First-principles data

According to r²SCAN+SOC, holes in B2 AgF (remark: The undoped crystal's own electrons and holes change the coefficient by 10 μV/K or more up to 10²¹ per cm³ at 300 K, up to 10²¹ at 600 K and up to 10²¹ at 900 K, and the second set's often at heavier doping and lower temperature too. Those values, of which some even have their sign reversed, hang on the overlap, and on giving electrons and holes the same relaxation time. r2SCAN can close a real gap. HSE06 gives these bands a gap of 1.18 eV) has a Seebeck coefficient at 600 K and a carrier concentration of 1e+18 cm⁻³ of -33 μV/K, a Seebeck coefficient at 600 K and a carrier concentration of 1e+19 cm⁻³ of -31 μV/K, a Seebeck coefficient at 600 K and a carrier concentration of 1e+20 cm⁻³ of -2 μV/K and a Seebeck coefficient at 600 K and a carrier concentration of 1e+21 cm⁻³ of 157 μV/K.
At the HSE06+SOC level, BiTeCl (space group #186) shows an undoped Seebeck coefficient α at 600 K (scattering rate ∝ DOS) of -513 μV/K and an undoped Seebeck coefficient α at 900 K (scattering rate ∝ DOS) of -368 μV/K.